Calculated properties

Q: What does DFT (r2SCAN) give for ordered W0.5Mo0.5B (Amm2)?
A: The electrons per atom (filled shells, W 5d) is 4.9, the band centre from the Fermi level (filled shells, W 5d) is -4.17 eV, the electrons per atom (filled shells, Mo 4d) is 5.2, the band centre from the Fermi level (filled shells, Mo 4d) is -3.97 eV, the electrons per atom (filled shells, B 2p) is 2.5 and the band centre from the Fermi level (filled shells, B 2p) is -5.84 eV.

Task: estimate the r2SCAN+rVV10 result for the 119Sn Mössbauer spectrum of CaPb2Sn3Se6 (C2/m).
Answer: mean isomer shift against CaSnO3 or SnO2 3.85 mm/s

Task: estimate the DFT (r2SCAN) result for the 119Sn Mössbauer spectrum of Sc5Pt4Sn (P4/mmm).
Answer: isomer shift against CaSnO3 or SnO2 (Sn) 2.03 mm/s, quadrupole splitting (Sn) 1.41 mm/s, field gradient Vzz (Sn) -17.0 ×10²¹ V/m² and field gradient's asymmetry (Sn) 0.00

Q: What does r2SCAN+U give for Pb3Fe2F12 (P-1)?
A: The elastic constant (C24) is 6.8 GPa, the elastic constant (C25) is 1.9 GPa, the elastic constant (C26) is 7.0 GPa, the elastic constant (C34) is -11.6 GPa, the elastic constant (C35) is 6.9 GPa and the elastic constant (C36) is 4.0 GPa.

Q: What does DFT (r2SCAN) give for La2RuGe (P2_1/m)?
A: The electrons per atom (filled shells, La 5d) is 2.1, the band centre from the Fermi level (filled shells, La 5d) is -1.92 eV, the electrons per atom (filled shells, La 4f) is 0.2, the band centre from the Fermi level (filled shells, La 4f) is -1.48 eV, the electrons per atom (filled shells, Ru 4d) is 7.4 and the band centre from the Fermi level (filled shells, Ru 4d) is -1.97 eV.

Q: What does r2SCAN+rVV10 give for TlSnSbBr6 (P4_2nm)?
A: The mean Bader charge (Tl) is 0.70 e, the mean Bader charge (Sn) is 1.22 e, the mean Bader charge (Sb) is 1.43 e and the mean Bader charge (Br) is -0.56 e.

Task: estimate the DFT (r2SCAN) result for Sr2BrClF2 (P4mm).
Answer: formation energy -3.49 eV per atom

Task: estimate the DFT (r2SCAN) result for La2Zn3 (Cmcm).
Answer: shear modulus 17.8 GPa, Young's modulus 47.2 GPa, Poisson ratio 0.32, density 6.46 g/cm³, hydrostatic bulk modulus 42.0 GPa and universal anisotropy index 1.2